Simulation summary

formula & symmetry & case & functional & remark & result \\
\hline
V$_{2}$SrP$_{4}$O$_{14}$ & P-1 & $\mathrm{N_{O}}$ (site 5 of 7), 1 in 28 & DFT (PBEsol) & - & total magnetic moment per cell 7 Bohr magnetons; largest single-site spin moment (m$_{max}$) 1.598 Bohr magnetons \\
(100) Sn$_{2}$CdBeAs$_{4}$ surface & I-4 & 8.7 Å film & HSE06 hybrid DFT & - & calculated minimum vertical band gap 1.157 eV \\
Hg$_{2}$Cd$_{3}$S$_{3}$Se$_{2}$ & C2 & - & HSE06 hybrid DFT & - & calculated minimum vertical band gap 1.115 eV \\
Zn$_{4}$CsP$_{2}$As & P4/mmm & neutral $\mathrm{Vac_{P}}$, 32-atom cell, from the pure elements & r2SCAN meta-GGA & doubtful & formation energy 2.42 eV \\
Ga$_{2}$Al$_{2}$BaO$_{7}$ & P6$_{3}$/m & - & DFT (PBEsol) & - & elastic tensor component C$_{33}$ 298.5 GPa; elastic tensor component C$_{44}$ 71.44 GPa; maximum zone-centre vibrational frequency of the computational cell 898.2 1/cm; ΔE$_{mix}$ vs. P63/m BaGa$_{4}$O$_{7}$ and P63/m BaAl$_{4}$O$_{7}$ 22.74 meV per atom; Poisson's ratio (Hill) 0.291; polycrystalline longitudinal sound velocity 7.083 km s⁻¹ \\
rhombohedral Rb$_{2}$KCu$_{3}$AsP & R3m, rhombohedral & - & r2SCAN+D3(BJ) & doubtful: it includes the strain energy of another functional's geometry & formation energy from the elements -0.34 eV atom⁻¹ \\
(100) Ba$_{4}$As$_{2}$O surface & I4mm & 12.6 Å film & N12-SX & - & calculated minimum vertical band gap 0.382 eV \\
Fe3Pd4Ni2 & C2/m & - & optB88-vdW & - & calculated energy band gap 0.00 eV \\
NiAu2Sb6 & P-31m & (11-20) surface, 10.2 Å film & DFT (PBEsol) & - & electron work function 4.61 eV \\
Zn2TiO4 & P4322 & S substituting for O (next to 1 Ti and 3 Zn), 1 in 16 & DFT (PBEsol) & - & substitution energy E$_{sub}$ 2.76 eV \\
K3NaAu2As2 & Pm & - & HSE06 hybrid DFT & - & mean K–neighbor distance (15 nearest neighbors) 3.671 Å \\
Zn$_{3}$AgRh$_{2}$ & P4/mmm & neutral $\mathrm{Ag_{Zn}}$ (next to 4 Ag, 4 Rh and 6 Zn), 24-atom cell, from the pure elements & HSE06 hybrid DFT & doubtful: it includes the strain energy of another functional's geometry & formation energy 1.42 eV \\